Simulation summary

Crystal & Symmetry & Case & Functional & Result \\
\hline
In$_{3}$AsS$_{3}$ (010) surface & Cm & thickness t = 6.1 Å & HSE06 & average nearest-neighbor distance 2.428 Å; slab thickness d between the centres of the outermost atoms 6.546 Å; min. internuclear distance 2.360 Å \\
AuSnAs (11$\bar{2}$0) surface & P3m1 & thickness t = 5.9 Å & r²SCAN & average nearest-neighbor distance 2.585 Å; slab thickness d between the centres of the outermost atoms 4.791 Å; min. internuclear distance 2.490 Å \\
Cs$_{2}$LaAgI$_{6}$ & - & (10$\bar{1}$0)-oriented film, ~7 Å thick, outermost I replaced by Cl & GGA-PBEsol & average nearest-neighbor distance 3.071 Å; thickness t measured between outermost atomic centres 4.062 Å; nearest-neighbor distance between a substituted site and the rest of the film 2.659 Å \\
Nb$_{2}$Mo$_{2}$CN$_{3}$ (110) surface & P2/m & thickness t = 5.1 Å & r²SCAN & average nearest-neighbor distance 2.075 Å; slab thickness d between the centres of the outermost atoms 3.861 Å; min. internuclear distance 2.041 Å \\
VMo$_{11}$ & - & (001)-oriented film, parent-cubic {110} orientation, thickness of about 13 Å, with replacement of the outermost molybdenum by tungsten & GGA-PBEsol & average nearest-neighbor distance 2.651 Å; thickness t measured between outermost atomic centres 10.91 Å; nearest-neighbor distance between a substituted site and the rest of the film 2.620 Å \\
MgCu$_{2}$In & - & (110)-oriented film, ~11 Å thick, outermost Cu replaced by Zn & GGA-PBEsol & average nearest-neighbor distance 2.710 Å; thickness t measured between outermost atomic centres 9.597 Å; nearest-neighbor distance between a substituted site and the rest of the film 2.708 Å \\
Ca$_{3}$Mg$_{2}$In$_{2}$ & - & (001)-oriented film, ~10 Å thick, indexed on the ordered crystal's axes, outermost Ca replaced by Sr & GGA-PBEsol & average nearest-neighbor distance 3.144 Å; thickness t measured between outermost atomic centres 8.809 Å; nearest-neighbor distance between a substituted site and the rest of the film 3.432 Å \\
diiron silicide (11$\bar{2}$0) surface & P$\bar{3}$m1 & thickness t = 7.8 Å & GGA-PBEsol & average nearest-neighbor distance 2.346 Å; slab thickness d between the centres of the outermost atoms 5.985 Å; min. internuclear distance 2.316 Å \\